First-principles data

[harmonic transition-state theory on r2SCAN+rVV10//rev-vdW-DF2] SiH₂Cl(ads) → SiH₂(ads) + Cl(ads) on the Mo(111) surface (remark: the same calculation in rev-vdW-DF2 missed its lab check on barriers; no saddle was found on the path): log₁₀(k_−1/s⁻¹), reverse step, per site with θ = 1 for each reacting adsorbate, T = 300 °C = 5.2